Calculated properties

MACE-MPA-0 (machine-learned potential) predicts that an ultrathin sheet of WPI (ε_biax = -1.5% in plane) has an energy relative to the unstrained structure of 5.858 meV per atom and an average in-plane stress σ_2D (+ tensile, − compressive) of -1.773 N/m. SevenNet-l3i5 (machine-learned potential) gives rhombohedral LiTaO3 (lithium metatantalate) (R-3c, No. 167) (uniaxially strained by -2.25% along [1-100], zero transverse strain) an energy relative to the unstrained structure of 4.889 meV per atom and a uniaxial stress (tension positive) of -6.391 GPa. PET-MAD-S 1.6 (machine-learned potential) predicts that hexagonal Ti3Nb2Al3 (P63/mcm, No. 193) ((10-10) in-plane biaxial strain of +1.5%) has an energy relative to the unstrained structure of 4.672 meV per atom and a ⟨σ_∥⟩ (tension positive) of 2.803 GPa. MACE-MPA-0 (machine-learned potential) predicts that AgCuAl (Imm2) (+3% uniaxial strain along [001]) has an energy relative to the unstrained structure of 1.278 meV per atom and a uniaxial stress (tension positive) of 0.857 GPa. PET-OMat-S (machine-learned potential) predicts that rhombohedral CoNi2TeO6 (R3, No. 146) ((0001) in-plane biaxial strain of +1.5%) has an energy relative to the unstrained structure of 4.605 meV per atom and a ⟨σ_∥⟩ (tension positive) of 4.492 GPa. PBE+D3(BJ) gives hexagonal caesium cadmium bromide ([0001] axis strained uniaxially by +1%) an energy relative to the unstrained structure of 0.309 meV per atom and a uniaxial stress (tension positive) of 0.297 GPa. PET-OMat-S (machine-learned potential) gives Ni2Cu3Al5 (P4/mmm) (+3% shear strain between [001] and [100]) an energy relative to the unstrained structure of 3.287 meV per atom and a shear stress τ of 2.749 GPa. PBEsol gives tetragonal ordered Ba0.5Ca0.5TiO3 (P4/mmm, No. 123) ([110] axis strained uniaxially by -1%) an energy relative to the unstrained structure of 1.168 meV per atom and a uniaxial stress (tension positive) of -2.925 GPa. PET-OMat-S (machine-learned potential) gives orthorhombic CaMoO3 (Cmcm, No. 63) ((001) in-plane biaxial strain of -3%) (remark: doubtful: it relaxed to a cell whose proportions differ from the given one's by over 8%) an energy relative to the unstrained structure of 19.77 meV per atom and a ⟨σ_∥⟩ (tension positive) of -9.315 GPa. PET-MAD-S 1.6 (machine-learned potential) gives hexagonal Co2Al5 (P63/mmc, No. 194) ((0001) in-plane biaxial strain of +2.4%) an energy relative to the unstrained structure of 11.78 meV per atom and a ⟨σ_∥⟩ (tension positive) of 5.623 GPa. SevenNet-0 (machine-learned potential) gives an ultrathin sheet of SnO (stannous oxide) (ε_biax = +2% in plane) an energy relative to the unstrained structure of 6.178 meV per atom and an average in-plane stress σ_2D (+ tensile, − compressive) of 1.263 N/m. vdW-DF-C09 predicts that orthorhombic ordered Si0.5Sn0.5 (Pmma, No. 51) (under biaxial strain of -3.6% in the (100) plane, other dimensions fixed) has an energy relative to the unstrained structure of 34.47 meV per atom and a ⟨σ_∥⟩ (tension positive) of -6.067 GPa. PET-OMAD-S+D3(BJ) (machine-learned potential) predicts that SnF4 (I4/mmm) (+1.6% biaxial strain in the (001) plane) has an energy relative to the unstrained structure of 5.663 meV per atom and a ⟨σ_∥⟩ (tension positive) of 4.108 GPa. rigid-ion Morse (force field) gives tetragonal GeTiO4 (P-421m, No. 113) ((001) in-plane biaxial strain of -0.8%) an energy relative to the unstrained structure of 1.851 meV per atom and a ⟨σ_∥⟩ (tension positive) of -3.809 GPa. GFN1-xTB (tight binding) gives trigonal ordered GaP0.5As0.5 (P3m1, No. 156) ((0001) in-plane biaxial strain of +3%) an energy relative to the unstrained structure of 16.10 meV per atom and a ⟨σ_∥⟩ (tension positive) of 3.559 GPa. PET-OMat-S (machine-learned potential) predicts that monoclinic In3Ga3NAs5 (Pm, No. 6) ([001] axis strained uniaxially by +0.8%) has an energy relative to the unstrained structure of 0.534 meV per atom and a uniaxial stress (tension positive) of 0.872 GPa. MACE-MPA-0 (machine-learned potential) predicts that fcc thallium metal (sheared by +1.5% between the [001] and [110] axes) has an energy relative to the unstrained structure of 0.171 meV per atom and a shear stress τ of 0.117 GPa. PET-MAD-S 1.6+D3(BJ) (machine-learned potential) gives orthorhombic LiCuZrS3 (Cmcm, No. 63) ((001) in-plane biaxial strain of +1.5%) an energy relative to the unstrained structure of 3.341 meV per atom and a ⟨σ_∥⟩ (tension positive) of 1.958 GPa. PBEsol gives zincblende zinc telluride ((110) in-plane biaxial strain of +1%) an energy relative to the unstrained structure of 1.673 meV per atom and a ⟨σ_∥⟩ (tension positive) of 0.955 GPa. CHGNet 0.3.0 (machine-learned potential) predicts that GeSi3C6 (Cm) (-1.2% biaxial strain in the (010) plane) (remark: doubtful: it relaxed to a cell whose proportions differ from the given one's by over 8%) has an energy relative to the unstrained structure of 4.423 meV per atom and a ⟨σ_∥⟩ (tension positive) of -6.188 GPa. rev-vdW-DF2 gives GaBP2 (R3m) (-4.5% biaxial strain in the (0001) plane) an energy relative to the unstrained structure of 50.39 meV per atom and a ⟨σ_∥⟩ (tension positive) of -11.70 GPa. PET-OMat-S (machine-learned potential) predicts that orthorhombic PtNiGeSi (Pmc21, No. 26) ((001) in-plane biaxial strain of +0.5%) has an energy relative to the unstrained structure of 0.365 meV per atom and a ⟨σ_∥⟩ (tension positive) of 0.780 GPa. PBE gives antifluorite dirubidium selenide (Fm-3m, No. 225) ((110) in-plane biaxial strain of +0.8%) an energy relative to the unstrained structure of 0.379 meV per atom and a ⟨σ_∥⟩ (tension positive) of 0.185 GPa. PBE predicts that Mg3SnSi2N6 (P31m) (+2% biaxial strain in the (11-20) plane, other dimensions held) has an energy relative to the unstrained structure of 9.122 meV per atom and a ⟨σ_∥⟩ (tension positive) of 5.972 GPa. r2SCAN gives tetragonal Sr2ZrRuO6 (I4/m, No. 87) (under biaxial strain of -4.5% in the (001) plane, other dimensions fixed) (remark: doubtful) an energy relative to the unstrained structure of 73.05 meV per atom. PET-OMat-S (machine-learned potential) gives Pb2CdAs2 (Cmc21) (+4.5% shear strain between [100] and [001]) an energy relative to the unstrained structure of 2.495 meV per atom and a shear stress τ of 0.595 GPa. GFN1-xTB (tight binding) gives hexagonal ordered W0.5Mo0.5S2 (P-6m2, No. 187) ([11-20] axis strained uniaxially by +1.2%) an energy relative to the unstrained structure of 1.248 meV per atom and a uniaxial stress (tension positive) of 1.906 GPa. PET-MAD-S 1.6 (machine-learned potential) gives hexagonal ordered Mo0.5W0.5N (P-6m2, No. 187) ((10-10) in-plane biaxial strain of +0.8%) an energy relative to the unstrained structure of 1.986 meV per atom and a ⟨σ_∥⟩ (tension positive) of 4.249 GPa. MACE-MPA-0 (machine-learned potential) predicts that tetragonal MnFe2Ni9 (P4/mmm, No. 123) ((001) in-plane biaxial strain of +0.5%) has an energy relative to the unstrained structure of 0.480 meV per atom and a ⟨σ_∥⟩ (tension positive) of 1.351 GPa. PET-OMat-S+D3(BJ) (machine-learned potential) predicts that rhombohedral Bi3Sb5 (R3m, No. 160) (sheared by +4.5% between the [0001] and [11-20] axes) has an energy relative to the unstrained structure of 5.064 meV per atom and a shear stress τ of 1.080 GPa. MACE-MPA-0 (machine-learned potential) predicts that trigonal FeCoO2 (P3m1, No. 156) ([0001] axis strained uniaxially by -0.75%) has an energy relative to the unstrained structure of 0.419 meV per atom and a uniaxial stress (tension positive) of -1.663 GPa. PBE gives orthorhombic NaLaZr2O6 (Pmma, No. 51) ((010) in-plane biaxial strain of +3.6%) an energy relative to the unstrained structure of 30.94 meV per atom and a ⟨σ_∥⟩ (tension positive) of 9.536 GPa.